Calculated properties

CaCrSiO5 (C2/c) | r²SCAN+U shifted to the HSE06 gap | refractive index n (λ = 589 nm) 5.52
barium vanadium oxide BaV8O21 (P-1), Cl_O center, Wyckoff position 2i (0.03, 0.82, 0.45), at the chemical potential limit that most favours the defect | r²SCAN with HSE06 band edges (remark: further charges may be stable) | midgap formation energy 0.40 eV
silver copper ruthenium oxide AgCuRuO4 (Imma) | DFT (r2SCAN) | second-order elastic constant C55 13.2 GPa
magnesium manganese gold nitride MgMn2AuN (P4/mmm) | r²SCAN+SOC | magnetocrystalline anisotropy K 3.28 MJ/m³ | MAE 0.71 meV per magnetic atom
potassium cerium indium bromide KCe2InBr8 (P2/m) | hybrid DFT (HSE06) | size of the largest magnetic moment inside any cerium atomic sphere 0.99 μB
Cr3FeRh12 intermetallic (P4/mmm) | r²SCAN+SOC | orbital moment per Fe atom (M ∥ c) 0.059 μB | orbital moment μ_L of Fe for spins parallel to the a axis 0.063 μB
B2S3 (P21/c), n-type carriers | r²SCAN+SOC | maximum S²σ/τ at room temperature 5.1 ×10¹⁰ W/(m K² s) | maximum S²σ/τ at 600 K 11 ×10¹⁰ W/(m K² s) | maximum S²σ/τ at 900 K 15 ×10¹⁰ W/(m K² s)
Rb2KF6 (Amm2) | hybrid DFT (HSE06) | size of the largest magnetic moment inside any fluorine atomic sphere 0.48 μB
tin iridium selenide SnIrSe3 (P21/m) | r²SCAN+rVV10 | EFG V_zz (Ir) 8.44 ×10²¹ V/m² | asymmetry parameter η of the Ir EFG tensor 0.45 | abs(C_Q) for Ir 166 MHz | highest ν_NQR(Ir) 86.0 MHz
W0.5Zr0.5 glass | DFT (r2SCAN) (remark: a learned potential made the glass) | Young's modulus 93.945 GPa
Sr2CaBN3 (P4/mmm), O_N center, 1a site (0, 0, 0), most favorable growth conditions for the defect | r²SCAN with HSE06 band edges (remark: further charges may be stable) | energy of formation for net charge 0 with the electron chemical potential at the VBM 0.73 eV
CaNi2Ir3 intermetallic (P6/mmm), 193Ir Mössbauer resonance | DFT (r2SCAN) | Ir quadrupole splitting -2.65 mm/s | EFG V_zz (Ir) -17.1 ×10²¹ V/m² | asymmetry parameter η of the Ir EFG tensor 0.15